DFT results

1. Sn3Bi4 [P-43m]: r²SCAN+rVV10 volume 37.1 Å³/atom
2. Y2Ni4PdGa3 [P-4m2, #115]: r²SCAN electrons per atom (filled shells, Ga 4s) 1.3, band centre from the Fermi level (filled shells, Ga 4s) -7.00 eV, electrons per atom (filled shells, Ga 4p) 2.4, band centre from the Fermi level (filled shells, Ga 4p) -3.05 eV